Relaxed structures from a DFT study of Ca on Ga's site at the threading mixed (a+c) dislocation in GaN (P63mc)

They can include metastable forms and reference structures, such as a clean host or a free molecule. Learned potentials proposed many of the starting structures, and made any amorphous part.

The defect in the dipole's cell (CaGa335N336, net moment 1 μB), relaxed in r2SCAN:
672
Lattice="19.2073 -19.3712 2.4399 18.9034 19.3712 -3.2153 0 0 10.3674" pbc="T T T"
N 21.715 9.212 -1.771
N 16.978 11.96 -1.845
N 23.345 11.993 -1.787
N 15.637 14.777 -1.798
N 20.183 11.981 -1.745
Ga 13.671 10.179 -1.556
N 18.778 14.773 -1.63
N 21.947 14.762 -1.623
Ga 28.042 7.448 -1.508
Ga 26.452 10.162 -1.37
N 20.652 17.541 -1.413
N 17.478 17.581 -1.404
Ga 16.904 10.104 -1.263
Ga 15.389 12.959 -1.292
Ga 24.913 7.425 -1.202
Ga 23.303 10.158 -1.176
Ga 24.944 12.915 -1.18
Ga 26.617 4.718 -1.131
Ga 18.551 7.345 -1.138
Ga 21.758 7.388 -1.085
Ga 20.12 10.132 -1.141
Ga 18.587 12.904 -1.115
Ga 21.784 12.908 -1.079
Ga 17.167 15.689 -0.985
Ga 20.333 4.612 -0.916
Ga 23.507 4.649 -0.943
Ga 20.386 15.675 -0.921
Ga 28.585 2.09 -0.805
Ga 25.446 1.919 -0.709
Ga 19.101 18.454 -0.692
Ga 35.358 0.991 -0.591
Ga 32.203 1.271 -0.608
Ga 19.134 1.825 -0.629
Ga 22.291 1.868 -0.642
Ga 30.315 -0.513 -0.497
Ga 27.32 -0.791 -0.372
N 32.567 4.78 -0.37
Ga 24.193 -0.883 -0.343
N 7.085 4.642 -0.278
Ga 12.85 0.538 -0.127
Ga 34.173 3.788 -0.105
N 10.358 4.576 -0.111
N 8.863 7.397 -0.065
Ga 9.886 0.841 0.034
Ga 6.74 0.913 0.045
Ga 29.265 -3.516 0.096
Ga 3.579 0.921 0.062
N 10.527 10.217 0.094
N 12.12 7.324 0.22
Ga 16.781 -3.799 0.312
Ga 5.449 3.696 0.268
Ga 8.658 3.664 0.333
N 29.565 4.791 0.269
N 13.722 4.406 0.406
N 27.983 7.467 0.432
N 13.731 10.169 0.419
Ga 7.211 6.469 0.453
Ga 11.93 3.574 0.559
Ga 10.43 6.413 0.639
N 15.331 7.279 0.593
N 26.408 10.182 0.574
Ga 31.168 -6.308 0.667
N 12.201 -4.774 0.724
Ga 31.201 4.062 0.725
N 24.892 7.418 0.744
N 16.925 10.116 0.704
N 15.403 12.976 0.689
Ga 15.392 -6.588 0.831
N 26.593 4.692 0.81
N 18.568 7.327 0.826
N 20.121 10.133 0.816
N 23.282 10.166 0.775
N 18.591 12.918 0.848
N 24.901 12.946 0.769
N 10.642 -7.439 0.884
N 17.127 4.503 0.925
Ga 29.61 6.602 0.883
N 21.761 7.374 0.87
Ga 12.085 9.205 0.865
N 21.761 12.929 0.875
N 20.361 4.579 1.044
N 23.52 4.624 1.008
Ga 13.676 6.288 1.02
N 17.196 15.74 0.994
N 20.358 15.711 1.037
Ca 32.789 -3.64 1.107
N 33.54 -1.5 1.056
N 28.641 2.018 1.147
Ga 28.02 9.272 1.06
Ga 13.745 12.022 1.075
N 7.554 -7.389 1.238
Ga 13.841 -4.063 1.184
N 25.483 1.883 1.249
Ga 15.288 9.166 1.196
Ga 12.274 -6.585 1.334
N 9.23 -4.668 1.268
N 32.22 1.417 1.323
N 16.008 1.637 1.349
N 19.163 1.78 1.33
N 22.325 1.834 1.316
Ga 26.502 6.536 1.312
Ga 24.881 9.25 1.342
N 19.07 18.504 1.263
N 30.32 -0.502 1.425
N 35.388 1.071 1.363
Ga 28.196 3.848 1.401
Ga 16.955 6.397 1.405
Ga 18.518 9.196 1.412
Ga 16.956 11.979 1.369
Ga 23.347 11.992 1.447
Ga 10.692 -9.241 1.5
N 6.172 -4.609 1.501
Ga 20.191 6.449 1.549
Ga 23.371 6.481 1.518
Ga 21.72 9.225 1.459
Ga 20.169 11.976 1.48
Ga 15.54 14.828 1.462
N 11.205 -1.987 1.563
N 24.225 -0.92 1.612
N 27.344 -0.818 1.579
Ga 15.6 3.51 1.583
Ga 18.744 14.749 1.583
Ga 21.925 14.747 1.607
N 8.067 -1.85 1.687
N 14.761 -1.366 1.701
N 17.895 -1.057 1.717
N 21.069 -0.964 1.651
Ga 18.807 3.652 1.74
Ga 25.132 3.74 1.674
Ga 9.166 -6.505 1.781
Ga 10.832 -3.824 1.85
N 4.91 -1.83 1.769
Ga 35.166 -0.826 1.787
N 12.833 0.568 1.803
Ga 21.994 3.699 1.763
N 34.145 3.887 1.829
Ga 17.459 17.547 1.809
Ga 20.623 17.517 1.814
N 23.001 -3.709 1.925
Ga 32.151 -0.526 1.906
N 19.856 -3.75 2.01
N 26.178 -3.663 1.951
N 29.34 -3.462 2.028
N 3.607 0.946 2.016
N 6.766 0.941 1.999
N 9.902 0.882 1.985
Ga 23.959 0.954 2.03
Ga 27.14 1.06 1.969
Ga 30.361 1.513 2.027
N 23.076 -14.723 2.128
Ga 7.774 -3.708 2.138
Ga 17.665 0.83 2.099
Ga 20.798 0.911 2.069
Ga 33.865 2.032 2.14
N 19.908 -14.716 2.2
N 24.829 -11.968 2.249
N 21.613 -6.488 2.178
N 24.804 -6.459 2.15
N 16.761 -3.883 2.249
Ga 14.653 0.577 2.247
N 5.475 3.721 2.225
N 21.632 -11.979 2.271
N 23.265 -9.227 2.253
N 26.485 -9.196 2.308
N 28.053 -6.385 2.292
Ga 4.646 -3.69 2.263
Ga 25.862 -1.783 2.345
Ga 29.025 -1.599 2.28
N 8.69 3.699 2.296
N 16.787 -14.654 2.395
N 18.475 -11.968 2.436
N 20.089 -9.248 2.356
N 18.466 -6.54 2.367
Ga 19.544 -1.884 2.43
Ga 22.701 -1.838 2.366
Ga 12.879 -1.402 2.405
Ga 9.711 -1.003 2.387
N 7.231 6.485 2.412
Ga 19.623 -18.446 2.544
Ga 16.386 -2.036 2.529
Ga 3.362 -0.921 2.501
Ga 6.531 -0.93 2.457
N 11.964 3.597 2.518
N 31.058 3.772 2.547
N 16.933 -9.258 2.619
Ga 24.63 -4.584 2.642
N 10.465 6.429 2.606
Ga 21.483 -15.681 2.733
N 31.387 -6.258 2.699
Ga 21.47 -4.624 2.676
Ga 27.888 -4.479 2.734
Ga 11.566 1.7 2.715
Ga 2.058 1.85 2.745
Ga 8.391 1.818 2.728
Ga 5.221 1.851 2.718
N 15.333 -11.937 2.757
Ga 23.228 -7.373 2.83
N 15.335 -6.561 2.769
N 29.541 6.543 2.822
N 12.121 9.193 2.837
Ga 18.346 -15.669 2.852
Ga 20.064 -12.917 2.946
Ga 23.224 -12.907 2.854
Ga 21.694 -10.154 2.935
Ga 24.872 -10.125 2.903
Ga 20.081 -7.412 2.944
Ga 26.436 -7.323 2.876
Ga 18.377 -4.686 2.851
Ga 7.102 4.612 2.943
Ga 32.672 4.691 2.882
Ga 28.083 -10.11 3.029
N 13.784 -9.241 3.012
N 13.724 -3.779 3.001
N 13.737 6.295 2.998
N 27.969 9.243 3.001
Ga 18.549 -10.163 3.119
Ga 29.688 -7.252 3.125
Ga 10.362 4.53 3.101
Ga 8.847 7.372 3.149
N 13.736 12.051 3.05
Ga 16.94 -12.884 3.185
N 12.203 -11.896 3.203
Ga 16.963 -7.442 3.232
N 15.315 9.165 3.168
N 12.213 -6.529 3.273
Ga 15.312 -4.723 3.326
N 28.097 3.742 3.343
N 26.447 6.486 3.256
N 24.854 9.231 3.289
Ga 10.481 10.173 3.298
N 16.975 11.988 3.336
Ga 15.411 -10.145 3.449
N 10.636 -9.208 3.441
N 33.228 -3.481 3.416
N 16.981 6.377 3.371
Ga 12.081 7.295 3.43
N 18.533 9.19 3.372
N 21.715 9.212 3.412
N 20.183 11.982 3.439
N 23.346 11.993 3.397
N 15.539 3.519 3.522
Ga 29.694 4.754 3.516
N 20.183 6.424 3.506
N 23.339 6.446 3.468
N 15.548 14.837 3.458
N 18.769 14.766 3.547
Ga 13.83 -12.805 3.6
N 25.069 3.679 3.621
Ga 13.759 4.416 3.642
Ga 13.688 10.153 3.642
N 21.944 14.761 3.561
Ga 13.837 -7.447 3.67
N 9.107 -6.464 3.724
Ga 31.721 -4.583 3.653
N 35.136 -0.796 3.747
N 18.767 3.62 3.699
N 21.946 3.654 3.717
Ga 28.04 7.451 3.676
N 10.737 -3.739 3.785
N 32.117 -0.556 3.847
Ga 15.3 7.287 3.806
Ga 26.451 10.163 3.814
N 20.651 17.539 3.771
N 17.483 17.581 3.77
Ga 12.265 -10.108 3.871
N 27.088 0.975 3.932
Ga 16.905 10.114 3.92
Ga 15.367 12.939 3.901
Ga 12.35 -4.729 3.971
N 17.618 0.789 4.048
N 20.748 0.861 4.022
N 23.903 0.897 3.987
N 30.291 1.348 3.961
Ga 18.551 7.348 4.046
Ga 24.913 7.424 3.982
Ga 20.122 10.132 4.044
Ga 23.303 10.158 4.009
Ga 24.944 12.915 4.004
Ga 10.709 -7.418 4.128
N 7.709 -3.659 4.083
N 33.851 2.102 4.091
Ga 17.083 4.554 4.14
Ga 26.617 4.716 4.053
Ga 21.759 7.387 4.1
Ga 18.591 12.9 4.077
Ga 21.785 12.907 4.106
N 4.597 -3.65 4.214
N 14.617 0.548 4.18
Ga 23.508 4.647 4.241
Ga 17.215 15.707 4.226
N 22.656 -1.89 4.321
N 25.826 -1.844 4.303
N 28.988 -1.777 4.265
Ga 33.498 -1.734 4.283
N 12.826 -1.327 4.34
N 9.653 -0.951 4.347
Ga 20.334 4.612 4.268
Ga 20.388 15.674 4.266
N 19.497 -1.938 4.385
N 6.475 -0.882 4.413
Ga 28.593 2.086 4.383
N 19.647 -18.413 4.499
Ga 7.58 -7.388 4.479
Ga 9.259 -4.692 4.513
N 16.386 -2.115 4.479
N 3.316 -0.878 4.455
Ga 22.296 1.866 4.542
Ga 25.454 1.912 4.478
Ga 19.108 18.457 4.495
N 21.427 -4.664 4.628
N 24.619 -4.622 4.601
Ga 35.355 0.984 4.573
Ga 32.219 1.267 4.585
Ga 15.985 1.714 4.571
Ga 19.137 1.824 4.555
N 21.501 -15.656 4.686
Ga 6.164 -4.623 4.737
N 27.901 -4.553 4.717
Ga 30.344 -0.528 4.666
N 11.504 1.784 4.673
N 2.011 1.893 4.699
N 5.179 1.892 4.672
N 8.352 1.866 4.684
N 18.354 -15.625 4.8
N 23.233 -12.89 4.808
N 23.208 -7.389 4.785
N 26.436 -7.347 4.84
N 18.303 -4.742 4.795
Ga 11.152 -2.073 4.797
Ga 24.209 -0.887 4.841
Ga 27.357 -0.815 4.811
N 32.574 4.789 4.817
N 20.058 -12.895 4.895
N 21.679 -10.15 4.885
N 24.875 -10.124 4.861
N 20.037 -7.43 4.891
Ga 8.035 -1.883 4.914
Ga 14.733 -1.284 4.939
Ga 17.877 -0.995 4.939
Ga 21.049 -0.925 4.877
N 7.083 4.638 4.904
N 28.101 -10.122 4.992
Ga 4.881 -1.853 4.997
N 16.911 -12.854 5.126
N 18.514 -10.16 5.063
N 29.707 -7.312 5.092
Ga 12.851 0.538 5.057
Ga 34.177 3.79 5.078
N 10.358 4.573 5.072
N 8.858 7.385 5.115
N 16.895 -7.471 5.175
Ga 19.849 -3.71 5.243
Ga 22.991 -3.677 5.152
Ga 26.19 -3.635 5.164
Ga 9.887 0.84 5.217
Ga 3.579 0.921 5.245
Ga 6.74 0.912 5.228
Ga 18.117 -17.487 5.265
N 15.196 -4.813 5.263
N 10.511 10.183 5.269
Ga 23.111 -14.751 5.357
Ga 19.963 -14.748 5.436
N 15.355 -10.159 5.39
Ga 21.614 -6.462 5.409
Ga 24.789 -6.434 5.376
Ga 29.472 -3.592 5.384
N 12.12 7.318 5.403
N 13.761 -12.84 5.54
Ga 21.662 -11.989 5.504
Ga 24.837 -11.979 5.475
Ga 23.271 -9.216 5.482
Ga 26.467 -9.197 5.529
Ga 28.013 -6.392 5.509
N 31.281 -4.464 5.452
Ga 16.785 -3.799 5.496
Ga 5.448 3.694 5.451
Ga 8.658 3.662 5.517
N 29.552 4.801 5.453
Ga 16.865 -14.699 5.637
Ga 20.116 -9.238 5.593
N 13.763 -7.48 5.61
Ga 18.489 -6.51 5.607
N 13.724 4.404 5.591
Ga 7.207 6.463 5.636
N 27.979 7.47 5.616
N 13.722 10.173 5.614
Ga 18.528 -11.984 5.675
Ga 11.931 3.573 5.743
N 12.201 -10.136 5.81
Ga 10.428 6.409 5.823
N 15.33 7.28 5.779
N 26.407 10.183 5.758
Ga 16.982 -9.267 5.86
Ga 31.266 -6.382 5.944
N 12.202 -4.773 5.908
Ga 31.193 4.092 5.898
N 24.892 7.417 5.928
N 16.923 10.115 5.884
N 15.382 12.951 5.859
Ga 15.4 -11.971 5.998
Ga 15.394 -6.588 6.014
N 26.593 4.689 5.995
N 18.568 7.327 6.009
Ga 12.08 9.199 6.049
N 20.119 10.134 6.001
N 23.281 10.166 5.958
N 18.579 12.92 6.037
N 24.899 12.946 5.952
N 10.643 -7.438 6.067
N 17.127 4.503 6.11
Ga 29.605 6.609 6.07
N 21.761 7.374 6.054
N 21.757 12.929 6.059
N 20.361 4.579 6.228
N 23.522 4.622 6.192
Ga 13.675 6.287 6.203
Ga 28.018 9.275 6.245
N 17.17 15.747 6.17
N 20.346 15.709 6.22
Ga 13.842 -9.27 6.256
N 33.514 -1.647 6.26
N 28.648 2.009 6.335
Ga 13.696 12.056 6.272
Ga 12.271 -11.931 6.446
N 7.554 -7.389 6.421
Ga 13.843 -4.062 6.367
N 25.491 1.874 6.435
Ga 15.28 9.172 6.379
N 19.066 18.502 6.448
Ga 12.275 -6.585 6.517
N 9.23 -4.667 6.452
N 35.371 1.044 6.533
N 32.24 1.333 6.524
N 16.008 1.638 6.532
N 19.164 1.78 6.514
N 22.328 1.833 6.499
Ga 26.501 6.534 6.496
Ga 24.88 9.25 6.526
Ga 33.27 -3.512 6.601
N 30.302 -0.552 6.594
Ga 28.195 3.841 6.587
Ga 16.954 6.399 6.589
Ga 18.515 9.195 6.595
Ga 21.719 9.225 6.643
Ga 16.943 11.973 6.558
Ga 23.345 11.992 6.631
Ga 10.691 -9.24 6.683
N 6.171 -4.609 6.685
N 11.205 -1.987 6.747
Ga 20.191 6.449 6.732
Ga 23.371 6.48 6.701
Ga 20.164 11.978 6.666
Ga 15.511 14.781 6.657
N 21.072 -0.964 6.834
N 24.231 -0.923 6.795
N 27.366 -0.854 6.762
Ga 15.598 3.511 6.765
Ga 21.918 14.748 6.792
Ga 18.725 14.752 6.782
N 8.067 -1.85 6.871
N 14.762 -1.366 6.885
N 17.897 -1.057 6.9
Ga 18.807 3.652 6.924
Ga 21.994 3.698 6.946
Ga 25.134 3.735 6.857
Ga 9.165 -6.505 6.965
Ga 10.832 -3.823 7.034
N 4.91 -1.831 6.952
Ga 35.181 -0.836 6.962
N 12.833 0.568 6.986
N 34.144 3.867 7.012
Ga 17.457 17.544 7.008
Ga 20.621 17.516 6.999
N 23.009 -3.709 7.107
N 26.203 -3.673 7.122
Ga 32.12 -0.587 7.089
Ga 27.15 1.037 7.148
N 18.064 -17.444 7.218
N 19.86 -3.749 7.193
N 3.605 0.945 7.2
N 6.765 0.94 7.183
N 9.902 0.882 7.168
Ga 23.961 0.952 7.214
Ga 30.366 1.49 7.203
N 23.075 -14.724 7.311
N 24.803 -6.462 7.334
Ga 7.774 -3.708 7.322
N 29.455 -3.568 7.34
Ga 17.665 0.831 7.282
Ga 20.799 0.911 7.252
Ga 33.861 2.012 7.328
N 19.909 -14.715 7.385
N 24.827 -11.972 7.432
N 23.264 -9.227 7.436
N 21.613 -6.488 7.361
N 16.763 -3.882 7.432
Ga 4.645 -3.69 7.447
Ga 14.654 0.577 7.431
N 5.473 3.719 7.409
N 21.631 -11.979 7.454
N 20.089 -9.247 7.539
N 26.479 -9.207 7.49
N 28.041 -6.417 7.474
Ga 22.702 -1.839 7.549
Ga 25.863 -1.791 7.528
Ga 29.032 -1.659 7.5
N 8.689 3.698 7.479
N 16.789 -14.651 7.58
N 18.476 -11.966 7.62
N 18.467 -6.538 7.55
Ga 19.545 -1.883 7.613
Ga 12.88 -1.402 7.588
Ga 9.711 -1.003 7.571
Ga 6.531 -0.93 7.641
N 7.227 6.481 7.596
Ga 19.623 -18.446 7.726
Ga 16.387 -2.036 7.712
Ga 3.363 -0.921 7.685
N 11.964 3.597 7.701
N 31.064 3.754 7.71
N 16.934 -9.256 7.802
Ga 24.634 -4.587 7.821
N 10.463 6.428 7.79
Ga 21.482 -15.682 7.917
N 15.335 -11.934 7.94
N 31.32 -6.358 7.884
Ga 21.473 -4.624 7.859
Ga 27.852 -4.516 7.923
Ga 11.566 1.7 7.899
Ga 2.057 1.849 7.93
Ga 8.39 1.817 7.912
Ga 5.22 1.85 7.902
Ga 18.346 -15.67 8.035
Ga 23.223 -12.909 8.037
Ga 23.225 -7.374 8.014
N 15.336 -6.56 7.953
Ga 18.378 -4.685 8.034
N 29.545 6.536 8.008
N 12.11 9.194 8.022
Ga 20.064 -12.917 8.13
Ga 21.692 -10.154 8.118
Ga 24.867 -10.131 8.088
Ga 20.081 -7.411 8.128
Ga 26.424 -7.338 8.063
Ga 7.101 4.609 8.127
Ga 32.674 4.68 8.062
Ga 28.073 -10.128 8.212
N 13.785 -9.24 8.196
N 13.724 -3.778 8.184
N 13.734 6.296 8.181
N 27.97 9.241 8.185
N 13.685 12.095 8.244
Ga 18.549 -10.162 8.302
Ga 29.652 -7.308 8.316
Ga 10.362 4.53 8.285
Ga 8.843 7.367 8.334
Ga 16.941 -12.882 8.369
N 12.202 -11.895 8.387
Ga 16.963 -7.44 8.416
Ga 31.195 -4.448 8.418
N 26.447 6.487 8.439
N 15.303 9.175 8.351
N 12.213 -6.528 8.457
Ga 15.313 -4.722 8.509
N 33.089 -3.563 8.539
N 28.097 3.745 8.526
N 24.854 9.231 8.473
Ga 10.464 10.164 8.489
Ga 15.412 -10.142 8.633
N 10.635 -9.208 8.624
N 16.977 6.38 8.555
Ga 12.079 7.297 8.613
N 18.534 9.183 8.556
N 15.537 3.52 8.704
Ga 29.703 4.743 8.698
N 20.183 6.422 8.689
N 23.338 6.447 8.652
Ga 13.833 -12.797 8.785
N 25.067 3.682 8.804
Ga 13.757 4.417 8.825
Ga 13.837 -7.446 8.854
N 9.106 -6.464 8.908
N 35.149 -0.787 8.907
N 18.765 3.621 8.882
N 21.945 3.655 8.9
N 10.737 -3.739 8.969
N 32.084 -0.565 9.017
Ga 15.293 7.293 8.987
Ga 12.264 -10.107 9.055
N 27.074 0.982 9.107
N 30.278 1.346 9.134
Ga 12.35 -4.728 9.154
N 17.615 0.789 9.232
N 20.744 0.862 9.205
N 23.895 0.9 9.169
Ga 10.708 -7.417 9.312
N 7.707 -3.658 9.267
N 33.85 2.092 9.276
Ga 17.08 4.556 9.322
N 4.593 -3.65 9.398
N 14.616 0.549 9.364
N 22.643 -1.889 9.503
N 25.801 -1.84 9.484
N 28.94 -1.731 9.453
Ga 33.518 -1.642 9.498
N 12.825 -1.326 9.524
N 9.652 -0.95 9.53
N 19.49 -1.938 9.568
N 3.314 -0.878 9.639
N 6.474 -0.882 9.596
N 19.644 -18.415 9.683
Ga 7.578 -7.387 9.663
Ga 9.258 -4.692 9.696
N 16.382 -2.115 9.662
N 21.409 -4.668 9.809
N 24.571 -4.627 9.778
Ga 15.983 1.715 9.754
N 21.499 -15.658 9.87
Ga 6.161 -4.623 9.921
N 27.751 -4.569 9.871
N 11.503 1.785 9.857
N 2.011 1.893 9.883
N 5.178 1.893 9.856
N 8.352 1.867 9.868
N 18.348 -15.636 9.984
N 23.23 -12.893 9.991
N 24.868 -10.129 10.045
N 23.197 -7.394 9.968
N 26.412 -7.358 10.026
N 18.296 -4.744 9.979
Ga 11.151 -2.073 9.981
N 20.055 -12.9 10.079
N 21.674 -10.154 10.069
N 20.031 -7.433 10.075
Ga 8.034 -1.883 10.098
Ga 14.731 -1.284 10.123
Ga 17.873 -0.995 10.122
Ga 21.041 -0.923 10.061
N 18.512 -10.163 10.247
N 28.089 -10.135 10.177
Ga 4.879 -1.853 10.181
N 16.908 -12.861 10.31
N 29.645 -7.35 10.284
N 30.894 -4.522 10.288
Ga 22.965 -3.677 10.337
Ga 18.109 -17.499 10.445
N 16.892 -7.473 10.358
N 15.193 -4.815 10.446
Ga 19.839 -3.71 10.427
Ga 26.118 -3.632 10.357
Ga 23.109 -14.752 10.541
Ga 19.959 -14.753 10.619
N 15.354 -10.163 10.574
Ga 21.607 -6.464 10.593
Ga 24.774 -6.435 10.559
N 13.761 -12.847 10.725
Ga 21.659 -11.992 10.688
Ga 24.835 -11.982 10.659
Ga 23.266 -9.22 10.666
Ga 26.46 -9.201 10.713
Ga 27.979 -6.381 10.688
Ga 16.861 -14.707 10.82
Ga 20.113 -9.241 10.777
N 13.762 -7.482 10.793
Ga 18.486 -6.512 10.791
Ga 18.525 -11.987 10.859
N 12.201 -10.139 10.994
Ga 16.98 -9.269 11.044
Ga 15.4 -11.975 11.183
Ga 13.842 -9.271 11.44
Ga 12.273 -11.934 11.63
N 18.063 -17.446 12.398
